Computed values

Crystal & System & Method & Remark & Result \\
\hline
W_In point defect close to the interface of amorphous HfO2 on amorphous In3GaZn2O8 & distance from interface 1 into the amorphous In3GaZn2O8: 3.0 Å & HISS & one site in one model; the glass itself may hold the carrier; the same calculation in HSE06 missed its lab check & defect level (+3/+2) above EV of a-In3GaZn2O8 2.27 eV \\
oxygen vacancy with 2 incorporated hydrogen atoms near the interface of amorphous Al2O3 on amorphous In3GaZn2O8 & distance from interface 1 into the amorphous In3GaZn2O8: 0.4 Å & TASK & one site in one model; one charge is only metastable; the glass itself may hold the carrier; the passivant doesn't stay bonded at the defect; includes a wider rearrangement of the stack; the same calculation in HSE06 missed its lab check & defect level (+4/+3) above EV of a-In3GaZn2O8 2.98 eV; defect level (+3/+2) above EV of a-In3GaZn2O8 -0.61 eV \\